| Compound | Symmetry | System | Functional | Remark | Result |
|---|---|---|---|---|---|
| ZB GaAs | - | point defect Mo_Ga, charge +1, 2 unpaired electrons, no free-carrier scattering, 1e20 defects/cm³ | r2SCAN + T-matrix and Boltzmann transport | this method missed its lab check on dopants that give free carriers; the defect's scattering is probably a little low; leaves out scattering by the defect's spin or reorientation | mean defect scattering rate of 0.5 THz phonons 0.019 ns⁻¹; mean defect scattering rate of 1 THz phonons 0.37 ns⁻¹; mean defect scattering rate of 1.5 THz phonons 2.7 ns⁻¹; mean defect scattering rate of 2 THz phonons 17 ns⁻¹; mean defect scattering rate of 3 THz phonons 28 ns⁻¹; mean defect scattering rate of 4 THz phonons 7.0 ns⁻¹ |
| Cu(CH3C(O)CHC(CH2)O)* on Cu(111) | - | - | optB88-vdW//rev-vdW-DF2 | the same calculation in rev-vdW-DF2 missed its lab check | E_f (vs. Cu(s), CH4(g), H2O(g), H2(g)) 5.81 eV |
| Ti-alloyed polar Pca2₁ ZrO2 with Ti on 12.5% of cation sites | - | (001) film at +2% biaxial strain, one quasi-random Zr28Ti4O64 cell, single domain, axis 1 the long one and 3 along the polarization as counted from fluorite | PBEsol | not checked against measurements | effective d33 of a film clamped by its substrate, along the film normal -13.04 pm/V |
| monoclinic ZrO2(-111) hydroxylated to 4.5 bridged OH groups/nm² | - | surface Zr atom (bonded to 6 O, and to Cl of the adsorbate; 1.6 Å below the adsorbate-free surface's top heavy atom; one of 2 alike) beside reacted SiHCl3 (split into Cl2HSi (on O and Zr) and Cl (on Zr)), coverage 0.75 per nm² | HSE06 ΔSCF on r2SCAN+rVV10 geometries | its lab check passed, but had no case like this; its calibration, in a metal, may not carry over; other products may be lower; less sure for a transition metal in a compound | zirconium 3d5/2 ionisation energy referred to the adsorbate-free surface's vacuum level after calibration against a single measured line 186.29 eV |
| Si at the Σ9 (221)[1-10] symmetric tilt grain boundary in fcc Rh | - | 1.15 solute atoms per nm² | PBEsol | the same calculation in r2SCAN missed its lab check | ΔE_seg of the lowest-energy segregation site vs. the most stable bulk Rh site (negative = favourable) -0.56 eV |
| RuCp2 adsorbed on fluorinated β-Ga2O3(010), with 2.9 terminal F and 8.7 bridging F per nm² | - | coverage 0.73 per nm², intact | r2SCAN+rVV10 | the surface is metastable, as it has a lower form; a bond of the surface opens | substrate deformation energy E_def,sub 2.84 eV; deformation energy of the adsorbate 0.67 eV; interaction energy between the distorted adsorbate and distorted surface -5.10 eV; Ec^nl contribution to E_ads -0.71 eV |
| acac/Ru(10-15) | - | 1.35 nm² cell, acac: acetylacetonate | rev-vdW-DF2 | - | eΦ at an adsorbate coverage of 0.7 per nm² 4.62 eV; adsorbate Bader charge, averaged over the adlayer, at 0.7 adsorbates/nm² -0.77 e; eΦ at an adsorbate coverage of 1.5 per nm² 4.44 eV; adsorbate Bader charge, averaged over the adlayer, at 1.5 adsorbates/nm² -0.80 e; eΦ at an adsorbate coverage of 2.2 per nm² 4.09 eV; adsorbate Bader charge, averaged over the adlayer, at 2.2 adsorbates/nm² -0.81 e |
| P substituting for one Sc atom at a depth of 2.6 Å in Al/Sc-terminated Al3Sc(111) | - | P relaxes off the site | r2SCAN+rVV10 on rescaled rev-vdW-DF2 geometries | the same calculation in rev-vdW-DF2 missed its lab check on pure metals | substitutional impurity formation energy (μ_P set by gaseous PH3 minus 3/2 H2, μ_Sc by bulk solid Sc) 2.28 eV; E_segr from a like site at 4.9 Å depth to this site (negative if exothermic) -0.62 eV |
| F/diamond(100), coverage 15.8 F nm⁻², adsorbed on the clean 2×1 reconstruction with symmetric dimers | - | reaction F(g) → F(surface), 1.01 nm² cell | r2SCAN+rVV10 | this method missed its lab check on metals; r2SCAN+rVV10's magnetism here may be an artefact | mean energy change of the reaction on going from zero to this coverage -4.68 eV |
| Sn at the Σ19 (116)[1-10] symmetric tilt grain boundary in bcc Mo | - | one solute atom per 0.61 nm² | r2SCAN | only its sign was checked against measurements | free-surface minus interface segregation energy per solute atom (Rice-Wang, negative = embrittling), with the solute at its as-cleaved surface site -1.17 eV; change in the Griffith work of interfacial separation due to the solute (solute left at the site where cleavage finds it) -0.31 J/m² |
| cation-deficient wurtzite Zn0.67Mg0.33O with 6.25% of cation sites vacant to compensate Al on 12.5% of cation sites | - | stress-free, one quasi-random Zn23Mg16Al6O48 cell | HSE06 | the same calculation in r2SCAN+rVV10 missed its lab check | electronic dielectric constant in the basal plane 3.12; optical dielectric constant along the c-axis 3.17 |
| SnO2 (P42/mnm) heavily doped with Bi to 1.7×10²¹ cm⁻³ (6.25% substitution of Sn) | - | periodic array of neutral dopants, at the undoped r2SCAN lattice, no spin-orbit coupling | HSE06 on r2SCAN geometries | not checked against measurements; one dopant per cell can't show mixed charge states | number of itinerant carriers in the host bands per dopant 0.00 |
| amorphous In-Zn oxide (In:Zn = 1:3) | - | In atom (bonded to 5 O; 3.99 Å from the defect) at an O vacancy holding one H (charge -1; as H on metal; the missing O was bonded to 1 In and 3 Zn; nearest metals Zn at 2.0 Å, Zn at 2.1 Å, Zn at 2.4 Å, In at 2.5 Å and Zn at 3.1 Å) | r2SCAN | not checked against measurements; a learned potential made the glass; it may ionize in a larger cell; metals trap two of the electrons, and in HSE06 such forms are almost never as stable as charge +1; includes a lasting rearrangement of the glass; without the cell's charged background, about 0.2 eV higher per unit of positive charge; with the core hole its sign may differ | initial-state In 1s core-level binding energy shift relative to the In average in the defect-free film 0.30 eV; initial-state chemical shift of the In 1s XPS binding energy from the same atom's defect-free value 0.25 eV |
| amorphous phase of In-Ga-Zn-O with 1:4:1 cation stoichiometry | - | O atom (bonded to 2 Ga and 1 Zn at 1.83 to 1.92 Å), defect-free, quenched sample 1 | r2SCAN | such values missed their lab check; a learned potential made the glass | electric quadrupole coupling constant C_Q of the O-17 nucleus 4.84 MHz; η (EFG) 0.63 |
| gas-phase ion-pair formation e⁻ + GaF3(py) → GaF3⁻ + pyridine⁺ + e⁻ | - | py: pyridine | ωB97M-V//ωB97X-D3(BJ) | not checked against measurements | thermochemical threshold at 0 K 8.99 eV |
| Ti-doped InGaZnO4 (R3m, 25% of Ga sites substituted, 3.1×10²¹ cm⁻³) | - | crystal with Ga and Zn in separate layers, periodic array of neutral dopants, at the undoped r2SCAN lattice, no spin-orbit coupling | TASK on r2SCAN geometries | not checked against measurements; dopant states pin the Fermi level, so the carrier count is an estimate | penetration of the Fermi level into the rigid conduction band of the undoped host filled with as many electrons 1.167 eV; DOS at the Fermi level in the rigid-band approximation (undoped host, same electron density) 2e+21 per eV per cm³ |
| CH2CNCH2* decomposition to CH2CN* + CH2* on an Si-terminated IrSi(011) slab with axes labelled so that b < a < c | - | - | optB88-vdW//rev-vdW-DF2 | not checked against measurements | ΔE of reaction with adsorbates at infinite separation -0.33 eV |
| clean NiSi(010) (Pnma setting, b the shortest axis) | - | etch step HCl(g) → Cl (on 2 Ni) + H (on 1 Si) (HCl breaking its H-Cl bond), 1.13 nm² cell | transition-state theory on rev-vdW-DF2//r2SCAN+rVV10 | not checked against measurements; the surface is metastable, as it has a lower form | log10(rate/s⁻¹) per free site, from the gas at 1 Torr and 600 °C 4.7 |
| formation of Al(N(CH3)2)2Cl* and RuCl3* from Al(N(CH3)2)2* and RuCl4* on the Al termination of RuAl(100) | - | - | RPBE//rev-vdW-DF2 | close to its periodic image, so may depend on the cell's size | activation energy relative to the separately adsorbed reactants 0.40 eV |
| N occupying the oxygen site in a-InGaZnO4 | - | at an O site originally bonded to Ga at 1.90 Å, Zn at 2.13 Å, In at 2.18 Å, In at 2.25 Å, Fermi level at the conduction band minimum, against ½N2 and ½O2 | HISS | a learned potential made the glass; not checked against measurements, and a related check on crystals missed; a single hole may be bound too weakly; one site in one model | E^f (q = 0) 4.97 eV |
| amorphous Ga-Zn-O with Ga:Zn = 5:1 | - | O atom (bonded to 3 Ga at 1.91 to 1.95 Å), defect-free, quenched sample 1 | r2SCAN | such values missed their lab check; a learned potential made the glass; the sign means little, as η is near 1 | electric quadrupole coupling constant C_Q of the O-17 nucleus 3.60 MHz; η (EFG) 0.98 |
| zinc-blende GaP | F-43m | point defect H_i, charge 0, spin 1/2, about C3v symmetry, nucleus: H with 1 P at 1.50 Å, part of the defect, 4.13 Å from the atom with the most spin | HSE06 | this charge is never the stable one | smallest-magnitude principal value of the ¹H hyperfine tensor 408 MHz; intermediate-magnitude principal value of the ¹H hyperfine tensor 408 MHz; ¹H A-tensor principal component of greatest magnitude 410 MHz |
| surface reaction CH3C_ads → CH3_ads + C_ads over Co(0001) | - | - | harmonic transition-state theory on rev-vdW-DF2 | this method missed its lab check on barriers | log10(k1/s⁻¹), forward step, T = 200 °C -5.0; log10(k1/s⁻¹), forward step, T = 300 °C -1.9; log10(k1/s⁻¹), forward step, T = 400 °C 0.4; log10 of the site-normalized backward rate constant in s⁻¹ at unit coverages, 300 °C 4.4 |
| gaseous Ga2(dmae)2(Me)4 in the saturated vapor over solid Ga2(dmae)2(Me)4 | - | molecular crystal, space group Pna21, hypothetical packing copied from the In analogue | r2SCAN-D4//rev-vdW-DF2 | the same calculation in rev-vdW-DF2 missed its lab check on differences between like compounds; melting and decomposition are ignored; this method overstates metal-organics' vapor pressures, on average over tenfold | mole fraction at T(P_vap = 1 Torr) 0.96 |
| SiCl4 on clean amorphous HfO2 | - | coverage 0.84 per nm², intact | ωB97M-V//r2SCAN+rVV10 | not checked against measurements; one small patch, and a learned potential made the glass; at best metastable, as a reacted form is lower in r2SCAN+rVV10 | adsorption energy E_ads (negative = exothermic) -1.62 eV |
| gaseous LaCl2(OMe) | - | name: dichloro(methoxo)lanthanum | PBE0-D3(BJ)//ωB97X-D3(BJ) | not checked against measurements | vertical ionization potential 9.80 eV; ionization energy (adiabatic) 9.24 eV; E(neutral) − E(anion) with both at the neutral equilibrium geometry 0.99 eV; adiabatic electron affinity 1.05 eV; E(neutral) − E(anion) at the anion's equilibrium geometry 1.20 eV |
| reaction NH3* + F* → NH2* + HF* on Si-terminated TaSi2(10-12) | - | - | r2SCAN+rVV10//rev-vdW-DF2 | not checked against measurements | ΔE of reaction with adsorbates at infinite separation 0.65 eV |
| wurtzite AlN | - | point defect H_i, charge -1, atom: Al with 1 H at 1.74 Å and 4 N at 1.91 to 1.98 Å, 1.7 Å from the defect | r2SCAN ΔSCF | such values missed their lab check, which had only other elements | Al 2p BE shift vs. pristine crystal -0.70 eV; initial-state Al 2p binding-energy shift with respect to the pristine crystal -0.62 eV; ΔEB(Al 2p) due to final-state effects (vs. the pristine host) -0.08 eV |
| amorphous Si3N4 with 4.3 NH2 and 4.3 NH per nm² | - | tetrakis(dimethylamido)titanium adsorbed, 1.16 nm² cell | ωB97M-V//r2SCAN+rVV10 | not checked against measurements; one patch of a glass that a learned potential made; the slab has a lower form | ΔE_ads for the molecularly adsorbed state (negative = stable) -1.00 eV |
| PtSi | Pnma | point defect N_i | r2SCAN | not checked against measurements; the crystal distorts easily, so it may depend on the cell; a host atom left its site as it relaxed | formation energy relative to the most stable N site in the extreme Pt-rich limit, where a native defect has zero formation energy 1.71 eV; formation energy relative to the most stable N site in the extreme Si-rich limit, where a native defect has zero formation energy 2.27 eV; formation energy above that of the most favorable N site, for chemical potentials at the middle of their allowed range 1.99 eV |
| interstitial O in amorphous In-Ga-Zn oxide (In:Ga:Zn = 2:1:2) | - | at a site where it rests at charge 0 as a peroxide ion, with O bonded to Zn at 2.00 Å, In at 2.14 Å, and O bonded to Zn at 1.93 Å, In at 2.27 Å | r2SCAN | a learned potential made the glass; not checked against measurements, and a related check on crystals missed; the RPA puts such levels lower in energy; one site in one model | (2−/0) charge transition level below the CBM 0.22 eV |
| the reaction Ta(N(CH3)2)2(NH)* → Ta(N(CH3)2)(NH)* + N(CH3)2* on N-terminated ε-TaN(10-11) | - | - | optB88-vdW//rev-vdW-DF2 | this method puts whole depositions too far uphill | ΔE of reaction with adsorbates at infinite separation 0.33 eV |